Calculations on a Zn atom (bonded to 5 O at 1.95 to 2.28 Å) in amorphous InGaZnO4 generated with a cooling rate of 3 K/ps (defect-free quenched configuration #8) with HSE06 on r2SCAN geometries (remark: such values missed their lab check; a learned potential made the glass; the sign means little, as η is near 1) yield a ⁶⁷Zn C_Q of -14.6 MHz.